DFT results

compound; space group; case; theory; remark; isotropic ⁹¹Zr hyperfine coupling a [MHz]
m-zirconia; -; magnesium-carbon pair (Mg_Zr–C_O), charge 0, spin 1, on the O site with 3 Zr at a mean 2.09 Å, about C1 symmetry, nucleus: Zr with 6 O at 2.04 to 2.32 Å and 1 C at 2.52 Å, 2.52 Å from the atom with the most spin; PBEsol on HSE06 geometries; "the isotropic part is numerically unsure by about 3 MHz; the isotropic part lacks core polarization"; -28.3
HfZrO4 (HZO); Pc, No. 7; tungsten-nitrogen pair (W_Hf–N_O), polar orthorhombic phase, Hf and Zr in alternate (001) planes, charge -1, spin 1, on the O site with 2 Hf and 2 Zr at a mean 2.19 Å, about C1 symmetry, nucleus: Zr with 7 O at 2.04 to 2.25 Å, 3.44 Å from the atom with the most spin; DD-PBE0 on HSE06 geometries; "hardly checked against measurements for such a metal; the isotropic part is numerically unsure by about 3 MHz; the isotropic part lacks core polarization"; -6.14